DFT results

ordered CoGe$_{0.4}$Si$_{0.6}$ (P4/mmm, no. 123), P = 4 GPa
functional: PBEsol
volumetric strain: -1.850 %

Li2Mg2CO (R3m), at 6 GPa
functional: PBEsol
volumetric strain: -6.582 %